Within PET-OMat-S (machine-learned potential), CoPt5 (space group Amm2) is found to have a lowest zone-center optical phonon frequency (negative if imaginary) of 51.67 cm-1.

Al3PtAu2 (space group P4/mmm, #123) was studied in LDA, where its lowest zone-center optical phonon frequency (negative if imaginary) equals 32.13 cm-1.

SrAgPb (space group P-62m) was studied in PET-MAD-S 1.6 (machine-learned potential) (remark: doubtful: it relaxed to a cell whose proportions differ from the given one's by over 8%), where its lowest zone-center optical phonon frequency (negative if imaginary) equals 53.25 cm-1.

Within r2SCAN, SrZrN2 (space group R-3m, #166) is found to have a lowest zone-center optical phonon frequency (negative if imaginary) of 83.25 cm-1.

TiV4 (space group Fmmm) was studied in MACE-MPA-0 (machine-learned potential), where its lowest zone-center optical phonon frequency (negative if imaginary) equals 58.37 cm-1.

Within PET-OMAD-S (machine-learned potential), ordered In0.75Ga0.25Te (space group Pmmm, #47) is found to have a lowest zone-center optical phonon frequency (negative if imaginary) of 32.12 cm-1.

La2CoRu2Ni (space group C2/m, #12) was studied in MACE-MPA-0 (machine-learned potential), where its lowest zone-center optical phonon frequency (negative if imaginary) equals 49.42 cm-1.

Within HISS, LaSc2ZnN (space group P4/mmm, #123) is found to have a lowest zone-center optical phonon frequency (negative if imaginary) of 19.96 cm-1.

Within PBEsol, Ba2SrTlO (space group P4/mmm, #123) is found to have a lowest zone-center optical phonon frequency (negative if imaginary) of 46.92 cm-1.

Within PET-OMat-S (machine-learned potential), CdSnCl6 (space group R-3, #148) is found to have a lowest zone-center optical phonon frequency (negative if imaginary) of 53.53 cm-1.

Within MACE-MPA-0 (machine-learned potential), Ti3Cu2Ga3 (space group P-62m) is found to have a lowest zone-center optical phonon frequency (negative if imaginary) of 103.6 cm-1.

MgHg2Zn3Te6 (space group Pmm2, #25) was studied in PET-OMat-S (machine-learned potential), where its lowest zone-center optical phonon frequency (negative if imaginary) equals 22.46 cm-1.

Within PET-MAD-S 1.6 (machine-learned potential), HgCd4S3Se2 (space group Imm2) is found to have a lowest zone-center optical phonon frequency (negative if imaginary) of 25.59 cm-1.

Within PET-OMat-S (machine-learned potential), Ag2Hg2TiS4 (space group I-42m, #121) is found to have a lowest zone-center optical phonon frequency (negative if imaginary) of -55.24 cm-1.

RuAg4Cu5 (space group P3m1, #156) was studied in PET-OMat-S (machine-learned potential), where its lowest zone-center optical phonon frequency (negative if imaginary) equals 24.63 cm-1.

Fe5Ni2 (space group C2/m, #12) was studied in EAM (force field), where its lowest zone-center optical phonon frequency (negative if imaginary) equals 138.1 cm-1.

Within r2SCAN, Ba2CN2Cl2 (space group C2/m, #12) is found to have a lowest zone-center optical phonon frequency (negative if imaginary) of 66.88 cm-1.

Hf3Pt (space group Pm-3n, #223) was studied in PET-OMat-S (machine-learned potential), where its lowest zone-center optical phonon frequency (negative if imaginary) equals 68.56 cm-1.

Within PET-OMAD-S (machine-learned potential), Al5N3PSb (space group R3m, #160) is found to have a lowest zone-center optical phonon frequency (negative if imaginary) of -31.69 cm-1.

Within PBEsol, HfZr (space group P-6m2) is found to have a lowest zone-center optical phonon frequency (negative if imaginary) of 79.98 cm-1.

CoPt12Rh3 (space group P4/mmm) was studied in MACE-MPA-0 (machine-learned potential), where its lowest zone-center optical phonon frequency (negative if imaginary) equals 45.71 cm-1.

Within MACE-MPA-0 (machine-learned potential), BaHfN2O8 (space group P-3, #147) is found to have a lowest zone-center optical phonon frequency (negative if imaginary) of 43.78 cm-1.

BaZn2O3 (space group Immm) was studied in rigid-ion Morse (force field) (remark: doubtful: it relaxed to a cell whose proportions differ from the given one's by over 8%), where its lowest zone-center optical phonon frequency (negative if imaginary) equals 101.4 cm-1.

Within PBEsol, YZnPb (space group P6_3/mmc, #194) is found to have a lowest zone-center optical phonon frequency (negative if imaginary) of 46.87 cm-1.